When Na$_5$Cl$_4$I in P4/mmm, No. 123 is calculated with DFT-LDA, the CBM effective mass is 0.35 mₑ.
When strontium tin sulfide (Sr$_2$SnS$_4$) in Ama2, No. 40 is calculated with r2SCAN meta-GGA, the CBM effective mass is 0.47 mₑ.
When cubic calcium tin oxide is calculated with GGA-PBEsol, the CBM effective mass is 0.22 mₑ.
We ran WC on Na2PtO3 in Fddd (remark: doubtful: the k-points may have missed a band edge, or a crossing of bands) and found that its CBM effective mass is 1.82 mₑ.